First-principles data

the reaction Rh(MeCp)(chd)* → Rh(cyclo[C(CH2)CHCHCHCH])(chd)* + H* on Rh(100) (chd: 1,3-cyclohexadiene) was studied in harmonic transition-state theory on rev-vdW-DF2 (remark: this method missed its lab check on barriers; an adsorbed state has a lower form, perhaps behind a barrier), where its decadic logarithm of the forward rate coefficient in s⁻¹ at 200 °C equals 10.1, its decadic logarithm of the forward rate coefficient in s⁻¹ at 300 °C equals 10.6 and its decadic logarithm of the forward rate coefficient in s⁻¹ at 400 °C equals 10.9. Within harmonic transition-state theory on RPBE//rev-vdW-DF2, the reaction Ru(dmbd)(CO)3* → Ru(dmbd)(CO)2* + CO* on Ru(0001) precovered with 7.5 CO per nm² (1.59 nm² cell, dmbd: 2,3-dimethylbutadiene) (remark: may be too fast, as any rise to the separated fragments isn't counted; the reactant is unbound in this method, so this means little) is found to have a decadic logarithm of the forward rate coefficient in s⁻¹ at 200 °C of 12.1, a decadic logarithm of the forward rate coefficient in s⁻¹ at 300 °C of 12.3 and a decadic logarithm of the forward rate coefficient in s⁻¹ at 400 °C of 12.4. Within harmonic transition-state theory on RPBE//rev-vdW-DF2, the reaction CH3C(CH2)NCCHN* → CH3C(CH)NCCHN* + H* on Co/Si-terminated CoSi2(110) is found to have a decadic logarithm of the forward rate coefficient in s⁻¹ at 200 °C of 10.4, a decadic logarithm of the forward rate coefficient in s⁻¹ at 300 °C of 10.9, a decadic logarithm of the forward rate coefficient in s⁻¹ at 400 °C of 11.3 and a log10(k_rev/s⁻¹) at 300 °C, per site at unit coverages of 9.7. Within harmonic transition-state theory on r2SCAN+rVV10//rev-vdW-DF2, Ir(CH₂CHCH₂)(CH₂CHCH)* → Ir(CH₂CHCH₂)* + CH₂CHCH* on Ir(100) (remark: the same calculation in rev-vdW-DF2 missed its lab check on barriers) is found to have a decadic logarithm of the forward rate coefficient in s⁻¹ at 200 °C of 8.9, a decadic logarithm of the forward rate coefficient in s⁻¹ at 300 °C of 9.6, a decadic logarithm of the forward rate coefficient in s⁻¹ at 400 °C of 10.2 and a log10(k_rev/s⁻¹) at 300 °C, per site at unit coverages of 6.5.